HI (space group P42/n, no. 86) was studied in r2SCAN+rVV10, where its I EFG V_zz equals 85.88 10²¹ V/m², its field-gradient asymmetry (V_xx − V_yy)/V_zz at the I nucleus equals 0.18 and its ¹²⁷I NQR frequency ν_2 (±3/2 ↔ ±5/2) equals 426.0 MHz.

Cs2PdI6 (space group Fm-3m) was studied in r2SCAN+rVV10, where its I EFG V_zz equals 78.85 10²¹ V/m², its field-gradient asymmetry (V_xx − V_yy)/V_zz at the I nucleus equals 0.00 and its ¹²⁷I NQR frequency ν_2 (±3/2 ↔ ±5/2) equals 393.5 MHz.

SnI2Cl6 (space group I4/m, no. 87) was studied in DFT (r2SCAN), where its I EFG V_zz equals 193.52 10²¹ V/m², its field-gradient asymmetry (V_xx − V_yy)/V_zz at the I nucleus equals 0.08 and its ¹²⁷I NQR frequency ν_2 (±3/2 ↔ ±5/2) equals 964.5 MHz.

Within DFT (r2SCAN), CsIBr2 (space group R-3m, no. 166) is found to have an I EFG V_zz of 164.28 10²¹ V/m², a field-gradient asymmetry (V_xx − V_yy)/V_zz at the I nucleus of 0.00 and a ¹²⁷I NQR frequency ν_2 (±3/2 ↔ ±5/2) of 819.9 MHz.